{"formula": "Si-terminated bare CoSi2(111) surface (outermost trilayer Si-Co-Si)", "case": "Si atom (bonded to 4 I, and to Si of the surface) of intact adsorbed SiI4, surface coverage 0.91 nm⁻²", "xc": "r²SCAN on r²SCAN+rVV10 geometries", "remark": "at best metastable, as a reacted form is lower", "ground-state Bader charge of Si [e]": 0.83, "Bader charge of Si with the core hole (hole charge included) [e]": 0.11, "ΔN_Bader of the adsorbate (core-hole state minus ground state, overestimates charge transfer)": 1.02}
{"formula": "clean Ir(111)", "case": "Si atom (in a molecule with no bond to the surface; bonded to N and 3 C; one of 2 alike) of intact adsorbed SiMe3(NHSiMe3), surface coverage 0.98 nm⁻²", "xc": "r²SCAN on r²SCAN+rVV10 geometries", "remark": "at best metastable, as a reacted form is lower", "ground-state Bader charge of Si [e]": 2.88, "Bader charge of Si with the core hole (hole charge included) [e]": 2.18, "ΔN_Bader of the adsorbate (core-hole state minus ground state, overestimates charge transfer)": 0.30, "peak-to-peak variation of the initial-state silicon 2p3/2 shift among like atoms [eV]": 0.09}